Computed values

crystal	space group	case	theory	remark	result
SnGe7	R3, #146	neutral Vac_Ge (site 3 of 3), 32-atom host supercell	LDA	-	N(E) within ~0.4 eV of EF 0.270 states/eV per atom
LaNiCuSi2	-	(100) film, about 8 Å thick (on the ordered crystal's own axes), with Ag for the outermost Cu	HISS+SOC	-	N(E) within ~0.2 eV of EF 0.380 states/eV per atom
Sn4TaSe10	P-3m1, #164	neutral Vac_Se (site 4 of 5), 45-atom supercell, referenced to the pure elements	HSE06+D3(BJ)	doubtful: it includes the strain energy of another functional's geometry	formation energy E_f 1.25 eV
ZrCoGe	Pnma	(010) surface, 3.9 Å film	PBEsol	-	specific surface energy 2.22 J/m^2
B2 AgSc(110) slab	-	film thickness 12.0 Å	LDA	-	theoretical VBM–CBM gap 0.00 eV
Ni2TiSc	P4/mmm, #123	Pt_Ni, with 12.5% platinum	PBEsol	-	N(E) within ~0.4 eV of EF 0.975 states/eV per atom
AlIn3As2Sb2	Pm, #6	-	AM05	-	theoretical highest occupied to lowest unoccupied eigenvalue gap 0.000 eV
AlIn3O6(11-20) slab	P-6m2, #187	film thickness 5.1 Å	r2SCAN+rVV10	-	electron affinity χ 4.52 eV
HfNiAs2(100) slab	P4/nmm, #129	film thickness 3.8 Å	PBEsol	-	specific surface energy 1.24 J/m^2
Y6Si2SbTe3	P-1, #2	neutral Vac_Te (site 2 of 2), 36-atom host supercell	HSE06	-	N(E) within ~0.4 eV of EF 0.260 states/eV per atom
Au2CaSi2	I4/mmm, #139	neutral Vac_Au, 25-atom host supercell	rev-vdW-DF2	-	N(E) within ~0.4 eV of EF 0.322 states/eV per atom
Pd5Co	Cmmm, #65	-	PBEsol	without LO-TO splitting	highest Γ-point phonon frequency 234 cm-1
LaRhSn2	Cmcm	(001) surface, 9.2 Å film	HSE06	-	theoretical VBM–CBM gap 0.00 eV
Pd6Ca2As3	P31m, #157	Cd_Ca, site fraction 1/6	HSE06	-	energy of substitution 2.54 eV
BiAlS2	C2/m, #12	Sn_Al, site fraction 1/8	r2SCAN+SOC	doubtful	energy of substitution 2.12 eV
BiNbO4	P-1	Sb substituting for Bi (6-fold site), 1 in 4	HSE06	-	length of lattice vector a 5.520 angstrom; unit cell dimension b 7.652 angstrom; c-axis lattice parameter 8.077 angstrom; doped-site bond distance d_avg, averaged over the 6 nearest neighbours 2.409 angstrom; lattice volume change on a per-atom basis 0.725 %
YbAu2Si2	I4/mmm	(100) surface, 10.6 Å film	SG4	doubtful: it includes the strain energy of another functional's geometry	specific surface energy 1.20 J/m^2
InRh2Ba(11-20) slab	R-3m, #166	film thickness 6.9 Å	PBEsol	-	specific surface energy 1.07 J/m^2
scheelite WCaO4	-	Rh_W, with 25% rhodium	PBEsol0	doubtful: this method may have relaxed the cell to another structure than the given one	theoretical widest band gap in the vicinity of the Fermi level 2.592 eV; theoretical highest occupied to lowest unoccupied eigenvalue gap 2.592 eV; largest on-site spin moment 0.337 μ_B
CuC4N2H4Cl2	C2/m, #12	free-standing 2D crystal, number of layers: 2	HSE06+D3	-	electron affinity χ 3.92 eV
PbF3	-	(001) surface slab, roughly 9 angstroms thick	HISS	-	electron affinity χ 5.49 eV
ScSi2TaO8	I-4, #82	Zr_Sc, site fraction 1/4	DSH	-	theoretical highest occupied to lowest unoccupied eigenvalue gap 0.000 eV; total magnetic moment per cell 1 μ_B; largest on-site spin moment 0.137 μ_B
MgSc2Ir	-	(110) film, about 9 Å thick (on the ordered crystal's own axes), with Ru for the outermost Ir	PBEsol	-	theoretical VBM–CBM gap 0.00 eV
Ti2Zr3S10	C2/m, #12	free-standing 2D crystal, number of layers: 2	HISS	-	ionisation energy 7.23 eV
Ni2Pt4Co3(001) slab	C2/m, #12	film thickness 15.0 Å	MACE-MPA-0 (machine-learned potential)	-	specific surface energy 2.33 J/m^2
Bi2In6SbSe3	C2/m, #12	-	r²SCAN	doubtful: the cell and its end members may not have kept one structure	energy relative to the composition-weighted average of In2SbSe and In2BiSe in their P4/mmm forms 0.107 meV/atom
RhRuMgSi	F-43m, #216	Ga_Si, site fraction 1/8	r²SCAN	-	energy of substitution 0.87 eV
Ag2SrGeS4(010) slab	Pmn2_1, #31	film thickness 13.0 Å	r2SCAN+rVV10	-	specific surface energy 0.36 J/m^2
In3Cd3Pd2	Amm2, #38	-	PET-OMat-S (machine-learned potential)	-	Debye temperature from elastic constants 162.5 K
AlAg3(001) slab	C2/c, #15	film thickness 11.7 Å	LDA	-	N(E) within ~0.2 eV of EF 0.303 states/eV per atom
CdV2Cl6	C2/m, #12	free-standing 2D crystal, 1-layer slab	HSE06	not the ground state	net spin moment 0.67 Bohr magnetons per atom
Ba3ZnHgP4	Cm	-	PBEsol	-	cell volume per atom 25.9 A^3/atom